First-principles data

HSE06+D3 run on AgC4N3 (silver tricyanomethanide) (Ima2) finished: minimum optical phonon frequency ω_min at the Γ point (imaginary modes negative) = 37.46 cm^-1
r2SCAN run on Cu2Sb-type MnGeAl finished: minimum optical phonon frequency ω_min at the Γ point (imaginary modes negative) = -72.65 cm^-1
LDA run on Al2B (P-3m1) finished: minimum optical phonon frequency ω_min at the Γ point (imaginary modes negative) = 109.3 cm^-1
rVV10 run on BiSn2SbS5 (R3m) finished: minimum optical phonon frequency ω_min at the Γ point (imaginary modes negative) = 27.08 cm^-1
r2SCAN run on barium nickel rhodium phosphide (BaNiRhP2) (I-4m2) finished: minimum optical phonon frequency ω_min at the Γ point (imaginary modes negative) = 84.40 cm^-1
r2SCAN run on SnGe4C (P3m1) finished: minimum optical phonon frequency ω_min at the Γ point (imaginary modes negative) = 49.43 cm^-1
GFN1-xTB (tight binding) run on pyrite titania finished: minimum optical phonon frequency ω_min at the Γ point (imaginary modes negative) = -273.5 cm^-1
PBEsol run on ordered Ga0.6In0.4Bi (I-4m2) finished: minimum optical phonon frequency ω_min at the Γ point (imaginary modes negative) = 23.25 cm^-1
r2SCAN run on Pd-Sn compound PdSn4 (Ccce), on the lattice of AuSn4 finished: minimum optical phonon frequency ω_min at the Γ point (imaginary modes negative) = 39.58 cm^-1
HSE06 run on Ba4PBiO (I4mm), +1.5% shear strain between [100] and [001] finished: minimum optical phonon frequency ω_min at the Γ point (imaginary modes negative) = 32.49 cm^-1
r2SCAN run on V2AlC (vanadium aluminum carbide) (R-3m) finished: minimum optical phonon frequency ω_min at the Γ point (imaginary modes negative) = 178.3 cm^-1
PET-OMAD-S (machine-learned potential) run on Ta2Ti2GeSi (P4mm), +1.5% shear strain between [110] and [001] finished: minimum optical phonon frequency ω_min at the Γ point (imaginary modes negative) = 73.15 cm^-1
HSE06 run on Ca-Li-Sn compound CaLiSn (I4/mmm), on the lattice of CaLiBi finished: minimum optical phonon frequency ω_min at the Γ point (imaginary modes negative) = 68.99 cm^-1
PBEsol run on cesium rubidium silver antimonide (CsRbAgSb) (P21/m) finished: minimum optical phonon frequency ω_min at the Γ point (imaginary modes negative) = 35.72 cm^-1
r2SCAN run on PoGa2S4 (I4/m), +3.6% biaxial strain in the (001) plane finished: minimum optical phonon frequency ω_min at the Γ point (imaginary modes negative) = 87.75 cm^-1, mean high-frequency relative permittivity = 6.208, directionally averaged long-wavelength refractive index = 2.492, double refraction (n_e − n_o) = -0.394
PBEsol run on β-ZrSi (Cmcm), -1.2% uniaxial strain along [010] finished: minimum optical phonon frequency ω_min at the Γ point (imaginary modes negative) = 162.3 cm^-1
PBEsol run on magnesium cadmium sulfide (MgCd2S3) (P-3m1) finished: minimum optical phonon frequency ω_min at the Γ point (imaginary modes negative) = 79.02 cm^-1, Tr(κ_L)/3 at 300 K = 2.172 W m-1 K-1, 300 K lattice thermal conductivity (LTC) transverse to the c axis = 2.233 W m-1 K-1, c-axis phonon thermal conductivity κ_ph at T = 300 K = 2.050 W m-1 K-1, isotopically pure lattice thermal conductivity κ_pure at 300 K, averaged over x, y and z = 2.180 W m-1 K-1
HSE06 run on zirconium hafnium niobium nitride (ZrHfNbN3) (P3m1), -1.5% biaxial strain in the (0001) plane finished: minimum optical phonon frequency ω_min at the Γ point (imaginary modes negative) = 126.5 cm^-1
SG4 run on 2H-gold finished: minimum optical phonon frequency ω_min at the Γ point (imaginary modes negative) = 42.45 cm^-1
r2SCAN run on KIrSe2 (R3m) finished: minimum optical phonon frequency ω_min at the Γ point (imaginary modes negative) = 99.80 cm^-1, Tr(κ_L)/3 at 300 K = 7.467 W m-1 K-1, 300 K lattice thermal conductivity (LTC) transverse to the c axis = 10.21 W m-1 K-1, c-axis phonon thermal conductivity κ_ph at T = 300 K = 1.971 W m-1 K-1, isotopically pure lattice thermal conductivity κ_pure at 300 K, averaged over x, y and z = 7.601 W m-1 K-1
PET-OMAD-S (machine-learned potential) run on Cu-Ga compound Cu3Ga2 (C2/m) finished: minimum optical phonon frequency ω_min at the Γ point (imaginary modes negative) = 110.3 cm^-1
optB88-vdW run on Sr-Pt-Al compound SrPt2Al (R-3m) finished: minimum optical phonon frequency ω_min at the Γ point (imaginary modes negative) = 92.09 cm^-1
HSE12s run on In3Ge2Bi2 (C2/m) finished: minimum optical phonon frequency ω_min at the Γ point (imaginary modes negative) = 25.62 cm^-1
SOGGA11 run on ordered MgSe0.5Te0.5 (R-3m), +1% uniaxial strain along [1-100] finished: minimum optical phonon frequency ω_min at the Γ point (imaginary modes negative) = 86.00 cm^-1
PBEsol run on Hf-Ru-Ir-Al compound HfRuIrAl (F-43m), +1% uniaxial strain along [111] finished: minimum optical phonon frequency ω_min at the Γ point (imaginary modes negative) = 168.9 cm^-1
PBEsol run on YBS3 (C2/m) finished: minimum optical phonon frequency ω_min at the Γ point (imaginary modes negative) = 108.0 cm^-1
HSE06 run on Hf-Co compound Hf2Co (I4/mcm) finished: minimum optical phonon frequency ω_min at the Γ point (imaginary modes negative) = 73.95 cm^-1
r2SCAN run on calcium cadmium silicide (CaCdSi) (P63/mmc) finished: minimum optical phonon frequency ω_min at the Γ point (imaginary modes negative) = -74.64 cm^-1
PBEsol run on CoPt8 (I4/mmm) finished: minimum optical phonon frequency ω_min at the Γ point (imaginary modes negative) = 92.61 cm^-1
PET-OMAD-S+D3(BJ) (machine-learned potential) run on NS2O (P-1), at 4 GPa finished: minimum optical phonon frequency ω_min at the Γ point (imaginary modes negative) = 52.24 cm^-1
MACE-MPA-0 (machine-learned potential) run on strontium zinc sulfide (SrZn4S5) (C2/m) finished: minimum optical phonon frequency ω_min at the Γ point (imaginary modes negative) = -97.68 cm^-1
GAM run on Sb3Se2 (R-3m) finished: minimum optical phonon frequency ω_min at the Γ point (imaginary modes negative) = 12.02 cm^-1